DFT results

formula	space group	case	method	remark	result
MgSiAs2 (11-20) surface	P3m1, #156	8.0-Å-thick slab	PBEsol+D3(BJ)	-	conduction band minimum below the vacuum level 4.31 eV
Mg2MoN2Cl	P-6m2, #187	substitutional Bi on the Mo site, 1/4 substitution	SCAN	-	density of states N(E) averaged over approximately EF ± 0.4 eV 0.203 states/eV per atom
In2GaAs3	Imm2, #44	-	DFT (PBEsol)	-	unit-cell parameter a 4.196 Å; b-axis length 12.62 Å; lattice parameter c 5.963 Å; mass per unit volume 5.515 g cm⁻³; mean nearest-neighbour distance 2.521 Å; average distance d_avg from In to the 4 nearest atoms 2.625 Å
Nb2S3Se	P3m1	-	optB88-vdW	doubtful	density of states N(E) averaged over approximately EF ± 0.4 eV 0.688 states/eV per atom